Computed values

Q: What does DFT (PBEsol) give for a surface Hf vacancy on Hf/Si-terminated HfSi(110) (FeB structure) (ideal truncation of the bulk crystal) (remark: the same calculation in r2SCAN missed its lab check on pure metals' adatoms; another, rearranged cut of this plane is lower; this ideal face wouldn't be stable in equilibrium)?
A: The migration energy barrier in the [001] direction is 3.77 eV.

Task: estimate the RPBE result for interstitial Al in OsAl (Pm-3m, #221) (remark: the same calculation in r2SCAN missed its lab check on diffusion in compounds; a lower path may exist; uses lower magnetic states in which it wasn't relaxed).
Answer: diffusion energy barrier 0.30 eV and E<sub>a</sub> of diffusion including the defect formation energy, stoichiometric compound at 300 °C 5.81 eV

Q: What does DFT (PBEsol) give for V_Co–V_Si complex in cobalt disilicide (Fm-3m, #225) (remark: the same calculation in r2SCAN missed its lab check on diffusion in compounds)?
A: The diffusion energy barrier is 0.96 eV and the E<sub>a</sub> of diffusion including the defect formation energy, stoichiometric compound at 300 °C is 4.01 eV.

Q: What does DFT (PBEsol) give for diffusion of the Al vacancy along the Σ5 (310)[001] symmetric tilt grain boundary in CsCl-type RuAl (remark: not checked against measurements)?
A: The energy barrier to migration along [001] is 0.26 eV and the energy barrier to migration along [1-30] is 2.40 eV.

Q: What does r2SCAN meta-GGA give for the Hf adatom on Al-terminated D022 Al3Hf(101) (ideal cut, lowest-energy termination) (remark: this method missed its lab check on pure metals' adatoms; its lowest form is Hf on Al's site plus Al adatom; may include the magnetism of the slab's underside; uses lower magnetic states in which it wasn't relaxed)?
A: The migration energy barrier in the [010] direction is 0.84 eV, the E<sub>f</sub> + E<sub>m</sub>, diffusion ∥ [010], stoichiometric, 300 °C is 2.29 eV and the migration barrier along [010] relative to the lowest metastable state on the path is 0.35 eV.

Task: estimate the PBEsol on r²SCAN geometries result for vacancy-mediated Ta diffusion in pentatitanium trisilicide (P6<sub>3</sub>/mcm, #193) (occupying the Ti lattice site, associated with a missing Ti atom) (remark: not checked against measurements; activation energies built on it missed their lab check).
Answer: activation energy for migration in the [001] direction 3.11 eV, upper bound on the barrier to 3D long-range migration, E<sub>m</sub> 3.86 eV and highest saddle-point energy for solute jumps, relative to the most stable solute–vacancy pair 2.10 eV

Task: estimate the r2SCAN meta-GGA result for V<sub>Ru</sub>-mediated W<sub>Ru</sub> diffusion in hcp ruthenium (path: the lowest for long-range travel).
Answer: diffusion energy barrier 2.39 eV

Q: What does DFT (PBEsol) give for Pt_Al-V_Al pair in Pt<sub>2</sub>Al<sub>3</sub> (P-3m1, #164) (remark: the same calculation in r2SCAN missed its lab check on diffusion in compounds; its lowest form is 2 × Al vacancy plus Pt interstitial; a lower path may exist)?
A: The migration energy along the c axis is 1.37 eV, the activation enthalpy for diffusion parallel to c, ΔH<sub>f</sub> + ΔH<sub>m</sub>, at stoichiometry and 300 °C is 5.52 eV and the saddle-point energy relative to the unreconstructed defect, along c is 1.14 eV.

Task: estimate the optB86b-vdW on r²SCAN geometries result for Mo migration by the vacancy mechanism in WC (P-6m2) (on W's site, paired with a vacancy of W) (remark: not checked against measurements; activation energies built on it missed their lab check).
Answer: barrier to migration parallel to the (001) plane 3.95 eV, upper bound on the barrier to 3D long-range migration, E<sub>m</sub> 3.96 eV and highest saddle-point energy for solute jumps, relative to the most stable solute–vacancy pair 3.69 eV

Q: What does RPBE give for diffusion of the Ni vacancy in bulk CsCl-type NiAl (remark: not checked against measurements)?
A: The energy barrier for migration is 2.38 eV.

Q: What does HSE06 hybrid DFT give for V<sub>Si</sub>-mediated As<sub>Si</sub> diffusion in c-silicon (path: the lowest for long-range travel, charge -1) (remark: a change of spin could lower the barrier)?
A: The diffusion energy barrier is 1.37 eV.

Q: What does RPBE give for the Si adatom on Si-terminated A15 Mo3Si(210) (without reconstruction, thermodynamically most stable termination) (remark: the same calculation in r2SCAN missed its lab check on pure metals' adatoms; this ideal face wouldn't be stable in equilibrium)?
A: The migration energy barrier in the [001] direction is 1.68 eV and the barrier height for migration crosswise to [001] is 2.83 eV.

Q: What does RPBE give for vacancy-mediated vanadium diffusion on the Rh sublattice in fcc rhodium (path: the lowest for long-range travel)?
A: The diffusion energy barrier is 1.48 eV.

Q: What does r2SCAN meta-GGA give for a surface Ni vacancy on Ni/Si-terminated NiSi(010) (MnP structure) (ideal truncation of the bulk crystal) (remark: this method missed its lab check on pure metals' adatoms; its lowest form is Si vacancy plus Ni vacancy plus Si on Ni's site plus Ni adatom; a lower path may exist; a lower form of the defect may exist; this ideal face wouldn't be stable in equilibrium)?
A: The migration energy barrier in the [100] direction is 0.68 eV, the E<sub>f</sub> + E<sub>m</sub>, diffusion ∥ [100], stoichiometric, 300 °C is 0.86 eV and the migration barrier along [100] relative to the lowest metastable state on the path is 0.48 eV.

Q: What does HSE06 on r²SCAN geometries give for Co migration by the vacancy mechanism in NbN (P-6m2) (on Nb's site, paired with a vacancy of Nb) (remark: not checked against measurements; a hybrid on so coarse a k-mesh is unreliable in a metal; activation energies built on it missed their lab check)?
A: The barrier to migration parallel to the (001) plane is 2.14 eV.

Task: estimate the DD-PBE0 result for diffusion of the O self-interstitial along the (110) twin boundary in monoclinic ZrO2 (charge state q = -2) (remark: not checked against measurements; no finite-size charge correction; the two grains differ in potential).
Answer: energy barrier to migration along [001] 0.43 eV, in-plane diffusion barrier normal to [001] 0.95 eV and excess migration barrier over bulk for the easiest direction 0.22 eV